{"formula": "Pt2Mo", "sg": "Immm, orthorhombic", "case": "(010) slab", "xc": "r2SCAN", "work function [eV]": 5.5}
{"formula": "ZnCu2Y", "sg": "P63/mmc, hexagonal", "case": "(10-13) slab", "xc": "r2SCAN", "work function [eV]": 3.6}
{"formula": "AuLa5Te4", "sg": "I4/m, tetragonal", "case": "(001) slab", "xc": "r2SCAN", "work function [eV]": 2.9}
{"formula": "PtGe2", "sg": "Fm-3m, cubic", "case": "(211) slab", "xc": "r2SCAN", "work function [eV]": 4.6}
{"formula": "Ru7LiN", "sg": "Amm2, orthorhombic", "case": "(010) slab", "xc": "r2SCAN", "work function [eV]": 1.4}
{"formula": "SrNiAl4Si2", "sg": "R-3m", "case": "(0001) surface, no spin", "xc": "r2SCAN", "work function [eV]": 2.2}
{"formula": "YZrB4", "sg": "P6/mmm", "case": "(11-24) surface", "xc": "r2SCAN", "work function [eV]": 3.4}
{"formula": "NiAs-type ScTe", "sg": "P63/mmc, hexagonal", "case": "(10-10) slab", "xc": "PBEsol", "work function [eV]": 3.8}
{"formula": "Mo3C2", "sg": "C2/m, monoclinic", "case": "(131) slab", "xc": "LDA", "work function [eV]": 4.6}
{"formula": "IrLaSb3", "sg": "Pbcm, orthorhombic", "case": "(111) slab", "xc": "r2SCAN", "work function [eV]": 3.9}
{"formula": "RuZr3C", "sg": "P4/mmm, tetragonal", "case": "(110) slab", "xc": "PBEsol", "work function [eV]": 4.0}
{"formula": "In2Ni3Se2", "sg": "R-3m, rhombohedral", "case": "(0001) slab, non-spin-polarized", "xc": "r2SCAN", "work function [eV]": 4.7}